First-principles data

beta-chromium(III) phosphate was studied in r2SCAN+rVV10, where its net moment equals 0.00 μB per atom.
Ba$_3$Er$_4$O$_9$ [No. 155] was studied in HSE06 (remark: 4f moments left out), where its net moment equals 0.00 μB per atom.
Within r2SCAN, V2OF3 [Cmcm] (remark: the magnetic order is undecided) is found to have a net moment of 0.83 μB per atom.
Mo$_3$O$_6$(PO$_4$)$_2$ [No. 5] was studied in r2SCAN+U, where its net moment equals 0.00 μB per atom.
Within HSE06, Rb2Sn2BrF5 [Cm] is found to have a net moment of 0.00 μB per atom.
Within r2SCAN+rVV10, CsNbMo2S6 [P-6] is found to have a net moment of 0.00 μB per atom.
YPt$_2$Si$_2$ [No. 129] was studied in PBEsol, where its net moment equals 0.00 μB per atom.
Within r2SCAN, Nd$_2$IrP$_2$ [No. 194] (remark: 4f moments left out) is found to have a net moment of 0.00 μB per atom.
Sc$_2$OsSi [No. 225] was studied in PBE, where its net moment equals 0.00 μB per atom.
yttrium metaborate [No. 5] was studied in r2SCAN, where its net moment equals 0.00 μB per atom.
Within r2SCAN, monoclinic Ca₂CdWO₆ [P2₁/c, No. 14] is found to have a net moment of 0.00 μB per atom.
CoVO$_4$ [No. 109] was studied in r2SCAN+U, where its net moment equals 0.00 μB per atom.
Within r2SCAN, Mn2Be [I4/mcm] is found to have a net moment of 0.00 μB per atom.
lanthanum tantalate [No. 15] was studied in PBE, where its net moment equals 0.00 μB per atom.
Cs6Cu3Cl10 [C2] was studied in r2SCAN+rVV10, where its net moment equals 0.05 μB per atom.
Within r2SCAN, Ca4MnBN6 [I-42m] is found to have a net moment of 0.00 μB per atom.
K$_2$Ba$_2$Cu$_3$F$_{12}$ [No. 12] was studied in PBE, where its net moment equals 0.16 μB per atom.
MnPd$_2$F$_7$ [No. 4] was studied in r2SCAN+U, where its net moment equals 0.00 μB per atom.
Within r2SCAN+rVV10, ScCrN$_2$ [No. 15] is found to have a net moment of 0.00 μB per atom.
Within r2SCAN, ThRhGe [No. 63] is found to have a net moment of 0.00 μB per atom.
Within r2SCAN+U+rVV10, Ca2Fe2O5 [C2] is found to have a net moment of 0.00 μB per atom.
Within r2SCAN, DyTmCO [No. 160] (remark: 4f moments left out) is found to have a net moment of 0.00 μB per atom.
Within r2SCAN, B2O3 [P1] is found to have a net moment of 0.00 μB per atom.
Within r2SCAN+rVV10, KAg$_3$ZrTe$_4$ [No. 215] is found to have a net moment of 0.00 μB per atom.
InSn$_2$Cl$_5$ [No. 14] was studied in HSEsol, where its net moment equals 0.00 μB per atom.
Within r2SCAN, Cs10Cu5O8 [I4/m] (remark: the magnetic order is undecided) is found to have a net moment of 0.04 μB per atom.
IrAsTe [P213] was studied in r2SCAN, where its net moment equals 0.00 μB per atom.
Within r2SCAN, Rb$_2$LiYBr$_6$ elpasolite is found to have a net moment of 0.00 μB per atom.
RbAg$_2$BS$_3$ [No. 59] was studied in r2SCAN, where its net moment equals 0.00 μB per atom.
Na2S [P3m1] was studied in r2SCAN, where its net moment equals 0.00 μB per atom.
Within r2SCAN+rVV10, thallium calcium bromide [No. 63] is found to have a net moment of 0.00 μB per atom.
Within r2SCAN+rVV10, LiZnI3 [C2221] is found to have a net moment of 0.00 μB per atom.